Computed values

Ti₂Co₆B (titanium cobalt boride) (Fm-3m, no. 225) | DFT (PBEsol) | power reflection coefficient at 589 nm 66.30 % | RI at 589 nm 5.301 | k at 589 nm 4.818 | RI at 193 nm 1.300 | k at 193 nm 2.262
PtCu₃ intermetallic (Pmm2, no. 25), uniaxially strained by -3% along [010] | DFT (r2SCAN) | power reflection coefficient at 589 nm 64.19 % | RI at 589 nm 2.401 | k at 589 nm 3.905 | RI at 193 nm 1.350 | k at 193 nm 1.694
Hf3S2SeTe3 (R3) | rev-vdW-DF2 | power reflection coefficient at 589 nm 32.09 % | RI at 589 nm 2.185 | k at 589 nm 1.651 | RI at 193 nm 1.807 | k at 193 nm 1.895
Mo₃CrAl₂C₂ (molybdenum chromium aluminum carbide) (P3m1, no. 156), [1-100]–[11-20] shear strain: +6.75% | DFT (PBEsol) (remark: doubtful: two programs disagree under PBEsol) | power reflection coefficient at 589 nm 43.47 % | k at 589 nm 2.225
PtNi2Al3 (P4/mmm), on the lattice of MnNi2Al3 | DFT (r2SCAN) | power reflection coefficient at 589 nm 40.17 % | RI at 589 nm 2.145 | k at 589 nm 2.109 | RI at 193 nm 1.949 | k at 193 nm 2.152
stannite Cu2HgSnSe4 (I-42m), +2% biaxial strain in the (001) plane | DFT (PBEsol) | power reflection coefficient at 589 nm 29.39 % | RI at 589 nm 2.864 | k at 589 nm 1.137 | RI at 193 nm 1.869 | k at 193 nm 1.968
ordered In₀.₂₅Ga₀.₅Al₀.₂₅Sb (Aem2, no. 39) | optPBE-vdW | power reflection coefficient at 589 nm 42.84 % | RI at 589 nm 3.624 | k at 589 nm 1.995 | RI at 193 nm 0.726 | k at 193 nm 2.040
Hg3ZnS2Se2 (Cmm2) | DFT (PBEsol) | power reflection coefficient at 589 nm 33.24 % | RI at 589 nm 3.414 | RI at 193 nm 2.253 | k at 193 nm 1.594
HP-clinoenstatite MgSiO₃, -1% equibiaxial strain in (100) | HSE06+BSE | power reflection coefficient at 589 nm 7.569 % | RI at 589 nm 1.759 [experimental value: unstrained MgSiO3 (clinoenstatite, P21/c): refractive index 1.654 (at 589 nm)]
AlB2-type TiB2 (P6/mmm) | MGGAC | power reflection coefficient at 589 nm 55.40 % | k at 589 nm 3.335 | RI at 193 nm 1.994 | k at 193 nm 1.817
stannite Cu2CdSnSe4 (I-42m) | DFT (PBEsol) | power reflection coefficient at 589 nm 28.14 % | RI at 589 nm 3.013 | k at 589 nm 0.817 | RI at 193 nm 1.794 | k at 193 nm 2.107
HfSn2 (Cmcm), +3% shear strain between [001] and [010] | DFT (PBEsol) | power reflection coefficient at 589 nm 58.70 % | RI at 589 nm 4.052 | k at 589 nm 3.704 | RI at 193 nm 0.888 | k at 193 nm 2.821
Al₂B₆N₅P₃ (P3m1, no. 156), uniaxially strained by -1% along [1-100] | TM | power reflection coefficient at 589 nm 22.85 % | RI at 589 nm 2.831 | k at 589 nm 0.036 | RI at 193 nm 3.032 | k at 193 nm 1.533
In₃LaAs₂ (indium lanthanum arsenide) (P-3m1, no. 164), with the lattice vectors of Li₃LaAs₂ | DFT (PBEsol) | power reflection coefficient at 589 nm 72.97 % | RI at 589 nm 2.558 | k at 589 nm 5.020 | RI at 193 nm 0.811 | k at 193 nm 2.316
Hf₆PtAl₂ intermetallic (P-62m, no. 189), uniaxially strained by +0.8% along [1-100] | DFT (r2SCAN) | power reflection coefficient at 589 nm 49.35 % | RI at 589 nm 3.801 | k at 589 nm 2.640 | RI at 193 nm 1.626 | k at 193 nm 1.946
Ruddlesden-Popper Sr2SnO4 (I4/mmm), at 3 GPa | HSE06+BSE | power reflection coefficient at 589 nm 10.86 % | RI at 589 nm 1.983